Within DD-RSH-CAM, interstitial Si in anatase TiO2 [I41/amd] (remark: a lower state may be missing; this method missed its lab check) is found to have a transition level above valence band (+4/+3) of 4.54 eV and a transition level below conduction band (+4/+3) of 0.12 eV. Within dielectric-dependent range-separated hybrid r²SCAN, Os substituting for Mo in free-standing monolayer 2H-MoS2 (remark: such values missed their lab check) is found to have a transition level above valence band (+2/+1) of 0.51 eV, a transition level below conduction band (+2/+1) of 2.25 eV, a transition level relative to the vacuum level (+2/+1) of -6.15 eV, a transition level above valence band (+1/0) of 1.35 eV, a transition level below conduction band (+1/0) of 1.40 eV and a transition level relative to the vacuum level (+1/0) of -5.31 eV. The nickel interstitial in periclase (magnesium oxide) was studied in G₀W₀@r²SCAN + r²SCAN relaxation energies (remark: a lower state may be missing; less sure for a partly filled d or f shell; the host's gap may be too narrow; not converged with the cell's size; not checked against measurements), where its transition level above valence band (+1/0) equals 5.09 eV. Within r²SCAN with HSE06 band edges, the cobalt interstitial in sinoite (disilicon dinitride oxide) (remark: a lower state may be missing; less sure for a partly filled d or f shell; the host's gap may be too narrow) is found to have a transition level above valence band (-1/-2) of 5.29 eV and a transition level below conduction band (-1/-2) of 1.33 eV. Within DD-r²SCAN, a complex of the fluorine interstitial and the hydrogen interstitial in monoclinic hafnia [P21/c, #14] (total magnetic moment 1 μB for q = +1 and 0 μB for q = 0) is found to have a transition level above valence band (+1/0) of 1.43 eV and a transition level below conduction band (+1/0) of 5.15 eV. Within DD-RSH-CAM, barium-site phosphorus in tetragonal perovskite BTO (remark: the perfect host is probably unstable at 0 K) is found to have a transition level above valence band (+3/+1) of 2.66 eV and a transition level below conduction band (+3/+1) of 1.70 eV. A complex of silicon-site hafnium and an oxygen vacancy in quartz (silica) [P3221, #154] (total magnetization (μB): 0 for q = +2, 1 for q = +1, metastable minimum for q = +2) was studied in HISS (remark: one charge is never the lowest (negative U); this method missed its lab check), where its transition level above valence band (+2/+1) equals 3.95 eV and its transition level below conduction band (+2/+1) equals 5.02 eV. Within HSE, Mo on Be's site in wurtzite BeO [P63mc] (remark: less sure for a partly filled d or f shell; a charge may not be stable; the carriers may be the host's own; the host's gap may be too narrow) is found to have a transition level above valence band (+4/+3) of 0.29 eV and a transition level below conduction band (+4/+3) of 9.27 eV. a vacancy on an outer site of N in free-standing monolayer MoSi2N4 was studied in r²SCAN+rVV10 + SOC (remark: such values missed their lab check), where its transition level above valence band (+1/0) equals 0.30 eV, its transition level below conduction band (+1/0) equals 1.61 eV, its transition level relative to the vacuum level (+1/0) equals -5.18 eV, its transition level above valence band (0/-1) equals 1.34 eV, its transition level below conduction band (0/-1) equals 0.56 eV and its transition level relative to the vacuum level (0/-1) equals -4.13 eV. Within DD-RSH-CAM + a hydrogenic model with r²SCAN's band mass, the hydrogen interstitial in orthorhombic tantalum(V) nitride (remark: a lower state may be missing; this method missed its lab check) is found to have a transition level above valence band (+1/0) of 2.30 eV and a transition level below conduction band (+1/0) of 0.00 eV. N on O's site in amorphous In-Ga oxide (In:Ga = 1:1) (at an O site originally bonded to Ga at 1.83 Å, In at 2.09 Å, In at 2.10 Å) was studied in HSE (remark: a learned potential made the glass; not checked against measurements, and a related check on crystals missed; one site in one model; includes a lasting rearrangement of the glass), where its transition level above valence band (+1/-1) equals 1.35 eV. Interstitial Mo in monoclinic ZrO2 [P21/c] was studied in HSE (remark: a lower state may be missing; less sure for a partly filled d or f shell; an unsure finite-size correction; the host's gap may be too narrow; this method missed its lab check), where its transition level above valence band (+6/+5) equals 0.54 eV and its transition level below conduction band (+6/+5) equals 4.73 eV. N on O's site in amorphous In-Ga-Zn oxide (In:Ga:Zn = 1:1:2) (at an O site originally bonded to In at 2.04 Å, Zn at 2.07 Å, Zn at 2.10 Å, In at 2.17 Å) was studied in HSE (remark: a learned potential made the glass; not checked against measurements, and a related check on crystals missed; one site in one model), where its transition level above valence band (+1/-1) equals 1.71 eV. Within r²SCAN, one extra Al atom in phosphosilicate glass whose P:Si atomic ratio is 1:8 (ensemble mean over amorphous models, lowest-energy site in each) (remark: not checked against measurements; the glass is a bond-switching model) is found to have a transition level above valence band (+3/+1) of 0.83 eV. Within HSE, Si on Ga's site in CuAu-ordered GaAlAs2 [P-4m2] (an ordered alloy) (remark: a less sure level; may be too deep; this method missed its lab check) is found to have a transition level above valence band (+1/0) of 1.75 eV and a transition level below conduction band (+1/0) of 0.10 eV. Within HSE, oxygen-site phosphorus in sapphire (aluminum oxide) (total magnetization (μB): 0 for q = +3, 1 for q = +2, metastable minimum for q = +3) (remark: it has rearranged away from the named sites; one charge is never the lowest (negative U)) is found to have a transition level above valence band (+3/+2) of 3.20 eV and a transition level below conduction band (+3/+2) of 4.92 eV. Within dielectric-dependent range-separated hybrid r²SCAN, Sn on Ga's site in free-standing monolayer GaS (remark: such values missed their lab check) is found to have a transition level above valence band (+1/0) of 2.61 eV, a transition level below conduction band (+1/0) of 1.68 eV, a transition level relative to the vacuum level (+1/0) of -4.72 eV, a transition level above valence band (0/-1) of 3.25 eV, a transition level below conduction band (0/-1) of 1.04 eV and a transition level relative to the vacuum level (0/-1) of -4.09 eV. Within DD-r²SCAN, Cl on C's site next to interstitial H in 4H-SiC [P63mc] (in its lowest form at each charge) (remark: not checked against measurements) is found to have a transition level above valence band (+2/+1) of 2.34 eV, a pressure coefficient of the transition level's height above the valence band (+2/+1) of 8 meV/GPa and a pressure coefficient of the transition level's depth below the conduction band (+2/+1) of -5 meV/GPa. Aluminum-site hafnium in ordered Ga0.125Al0.875N [Cm, #8] (ordered alloy, Wyckoff position 4b, coordinated by 4 N at an average distance of 1.89 Å) was studied in DD-RSH-CAM (remark: spin-orbit coupling matters here, and is left out; less sure for a partly filled d or f shell; a lower state may be missing; this method missed its lab check), where its transition level above valence band (+1/0) equals 5.34 eV and its transition level below conduction band (+1/0) equals 0.65 eV. Within DD-RSH-CAM, cadmium-site tantalum in wurtzite cadmium selenide (remark: spin-orbit coupling matters here, and is left out; less sure for a partly filled d or f shell) is found to have a transition level above valence band (+3/+2) of 0.80 eV, a transition level below conduction band (+3/+2) of 1.30 eV, a transition level above valence band (+2/+1) of 1.21 eV and a transition level below conduction band (+2/+1) of 0.89 eV. Within r²SCAN+rVV10, an adatom of O on free-standing monolayer h-BN (remark: such values missed their lab check) is found to have a transition level above valence band (0/-1) of 2.58 eV, a transition level relative to the vacuum level (0/-1) of -3.47 eV, a transition level above valence band (-1/-2) of 5.76 eV and a transition level relative to the vacuum level (-1/-2) of -0.28 eV. Within r²SCAN+rVV10 on r²SCAN geometries, Sr_i in a-SiCN:H ([H] = 39 at.%) (ensemble mean over amorphous models, lowest-energy site in each) (remark: not checked against measurements; the glass is a bond-switching model; a charge between them is left out, as it didn't stay on the guest) is found to have a transition level above valence band (+2/0) of 1.51 eV. A complex of aluminum-site yttrium and an aluminum vacancy in wurtzite aluminum nitride [P63mc, #186] (total magnetization (μB): 2 for q = -1, 1 for q = -2, metastable minimum for q = -2) was studied in DD-r²SCAN, where its transition level above valence band (-1/-2) equals 2.98 eV and its transition level below conduction band (-1/-2) equals 3.67 eV. Within r²SCAN+rVV10, Hf substituting for S in free-standing monolayer 1T-HfS2 (remark: such values missed their lab check) is found to have a transition level above valence band (0/-1) of 1.70 eV, a transition level below conduction band (0/-1) of -0.08 eV, a transition level relative to the vacuum level (0/-1) of -5.01 eV, a transition level above valence band (-1/-2) of 2.15 eV, a transition level below conduction band (-1/-2) of -0.53 eV and a transition level relative to the vacuum level (-1/-2) of -4.56 eV.